First-principles data

| compound | space group | system | theory | remark | formation energy per atom [eV/atom] |
|---|---|---|---|---|---|
| WReSe4 | P-6m2 | - | PBE+D3(BJ) | - | -0.32 |
| TiCoPtCu | Pmmm | - | GGA-PBEsol | - | -0.49 |
| YIrMg | Imma | - | r2SCAN+rVV10 | doubtful: it includes the strain energy of another functional's geometry | -0.54 |
| FeSeS | Pmn2$_{1}$ | - | GGA-PBEsol | doubtful | -0.57 |
| CuIr | P4/nmm | 2/2 SL | GGA-PBE | - | 0.06 |
| WTeO$_{6}$ | R32 | 2/2 SL | GGA-PBEsol | - | -1.53 |
| copper aluminum oxide | P3m1 | - | GGA-PBE | - | -1.60 |
| CoPtNi | P3m1 | - | r²SCAN | doubtful: it includes the strain energy of another functional's geometry | -0.01 |
| In$_{2}$MnNi | P4/mmm | - | GGA-PBE | - | 0.05 |
| TaSnC$_{2}$ | P3m1 | 2/2 SL | GGA-PBEsol | - | 0.46 |
| Y$_{2}$TaNbO$_{8}$ | P-4m2 | 1/1 SL | GGA-PBEsol | - | -3.20 |
| HfZr$_{3}$C$_{4}$ | Cmmm | - | rSCAN | doubtful: it includes the strain energy of another functional's geometry | -1.10 |